First-principles data

A neutral Na-on-Be antisite in NaBeP (P63/mmc) (54-atom cell) was studied in AK13, where its total magnetization of the cell equals 1 μ_B and its maximum local spin moment equals 0.131 μ_B.